1. HCOOH adsorbed on Ru(10-15) precovered with 1.2 dmbd per nm², 1.69 nm² cell, dmbd: 2,3-dimethylbutadiene: RPBE//rev-vdW-DF2 (remark: the same calculation in rev-vdW-DF2 missed its lab check on clean surfaces; an adsorbed state may be short-lived; the clean surface's cell may differ in width) shift in adsorption energy vs. the clean surface (positive if weaker) 0.04 eV
2. NH2 on Rh(211) in the presence of preadsorbed acac (1.7 ligands/nm²), 1.78 nm² cell, acac: acetylacetonate: r²SCAN+rVV10//rev-vdW-DF2 (remark: the same calculation in rev-vdW-DF2 missed its lab check on clean surfaces; the slab's lower magnetic state isn't used; the clean surface's cell may differ in width) shift in adsorption energy vs. the clean surface (positive if weaker) 0.06 eV